Within PBEsol, the manganese nitride Mn₈N (space group Fm3̄m, no. 225) (remark: doubtful) is found to have a D(E) averaged from about 0.4 eV below to about 0.4 eV above EF of 1.014 states/eV per atom, a spin polarization near EF of -15.33 % and a largest on-site spin moment of 2.058 Bohr magnetons.

CoNi2Cu2 (space group P-3m1) was studied in HSEsol (remark: doubtful: the cells may be in different spin or electronic states, so their differences needn't come from the stated change), where its D(E) averaged from about 0.4 eV below to about 0.4 eV above EF equals 0.451 states/eV per atom, its spin polarization near EF equals -54.32 % and its largest on-site spin moment equals 2.146 Bohr magnetons.

Hf_Ta in alpha-Ta (1 out of 32) was studied in r2SCAN+SOC, where its D(E) averaged from about 0.4 eV below to about 0.4 eV above EF equals 1.308 states/eV per atom.

Neutral Ni_Co (site 1 of 3) in lanthanum cobalt nickel silicide La₂Co₃NiSi₄ (space group P4̄m2, no. 115) (30-atom supercell) was studied in r2SCAN+rVV10, where its D(E) averaged from about 0.4 eV below to about 0.4 eV above EF equals 0.578 states/eV per atom, its spin polarization near EF equals 13.43 %, its net spin magnetisation per cell equals 8.999 Bohr magnetons and its largest on-site spin moment equals 1.222 Bohr magnetons.

intermetallic SrMg₃Cu₈ (space group P3m1, no. 156) was studied in HSE06, where its D(E) averaged from about 0.4 eV below to about 0.4 eV above EF equals 0.287 states/eV per atom.

Al substituting for Sn in YRh2Sn (space group I4/mmm) (1 in 8) was studied in HSE06, where its D(E) averaged from about 0.4 eV below to about 0.4 eV above EF equals 0.267 states/eV per atom.

intermetallic CaMg₃Cu₃ (space group P6₃/m, no. 176) was studied in SG4, where its D(E) averaged from about 0.4 eV below to about 0.4 eV above EF equals 0.375 states/eV per atom.

Within r2SCAN+D3(BJ), neutral Va_V in PVS₄ (space group P1̄, no. 2) (36-atom supercell) is found to have a D(E) averaged from about 0.4 eV below to about 0.4 eV above EF of 0.292 states/eV per atom.

In substituting for Au in PdAuO2 (space group P63/mmc) (1 in 8) was studied in r2SCAN+SOC, where its D(E) averaged from about 0.4 eV below to about 0.4 eV above EF equals 0.561 states/eV per atom.

Within r2SCAN, neutral Oᵢ in intermetallic Ni₄CuIn (space group F4̄3m, no. 216) (24-atom supercell) (remark: not the ground state; doubtful) is found to have a D(E) averaged from about 0.4 eV below to about 0.4 eV above EF of 0.880 states/eV per atom.

intermetallic PtPd₆Au₂ (space group C2/m, no. 12) was studied in r2SCAN, where its D(E) averaged from about 0.4 eV below to about 0.4 eV above EF equals 1.384 states/eV per atom.

A neutral Zn vacancy in ScPt2Zn (space group I4/mmm) (32-atom cell) was studied in HSE03, where its D(E) averaged from about 0.4 eV below to about 0.4 eV above EF equals 0.261 states/eV per atom.

Within HSE12s, neutral Bi_In (next to 4 Ag, 3 Bi and 8 In) in intermetallic Ag₂In₃Bi (space group Fmm2, no. 42) (36-atom supercell) is found to have a D(E) averaged from about 0.4 eV below to about 0.4 eV above EF of 0.366 states/eV per atom.

Mo_Hf in intermetallic MgHfBi (space group I4/mmm, no. 139) (1 out of 10) was studied in HSE06, where its D(E) averaged from about 0.4 eV below to about 0.4 eV above EF equals 0.346 states/eV per atom.

Br_Te in AuCu₂GeTe₄ (space group I4̄2m, no. 121) (1 out of 16) was studied in PBEsol, where its D(E) averaged from about 0.4 eV below to about 0.4 eV above EF equals 0.360 states/eV per atom.

the iron cobalt phosphide FeCoP₄ (space group P2/m, no. 10) was studied in PBEsol, where its D(E) averaged from about 0.4 eV below to about 0.4 eV above EF equals 0.355 states/eV per atom, its spin polarization near EF equals 8.91 % and its largest on-site spin moment equals 0.134 Bohr magnetons.

Within r2SCAN, Zr5CSb3 (space group P63/mcm) is found to have a D(E) averaged from about 0.4 eV below to about 0.4 eV above EF of 0.521 states/eV per atom.

Within HSE06, In₃Bi₃Se₃S₅ (space group P1, no. 1) is found to have a D(E) averaged from about 0.4 eV below to about 0.4 eV above EF of 0.205 states/eV per atom.

Within r2SCAN, a neutral O interstitial in RhCu4 (space group I4/m) (30-atom cell) is found to have a D(E) averaged from about 0.4 eV below to about 0.4 eV above EF of 0.582 states/eV per atom.

Li_Ni in intermetallic CoNiZn₂ (space group Fm3̄m, no. 225) (1 out of 8) was studied in PBEsol, where its D(E) averaged from about 0.4 eV below to about 0.4 eV above EF equals 0.759 states/eV per atom.

Within r2SCAN+SOC, Cd_Zn in intermetallic BaPtZn (space group P6₃/mmc, no. 194) (1 out of 12) is found to have a D(E) averaged from about 0.4 eV below to about 0.4 eV above EF of 0.420 states/eV per atom.

Neutral Va_B in Hf₃BSe₃ (space group P2₁/m, no. 11) (28-atom supercell) was studied in PBEsol, where its D(E) averaged from about 0.4 eV below to about 0.4 eV above EF equals 0.296 states/eV per atom.

As_Ru in L12 NbRu₃ (1 out of 24) was studied in PBEsol, where its D(E) averaged from about 0.4 eV below to about 0.4 eV above EF equals 0.998 states/eV per atom.

Neutral Va_Ir (site 2 of 2) in ordered Mg₁.₅Zn₀.₅IrSi (space group P3m1, no. 156) (32-atom supercell) was studied in PBEsol (remark: doubtful), where its D(E) averaged from about 0.4 eV below to about 0.4 eV above EF equals 0.192 states/eV per atom.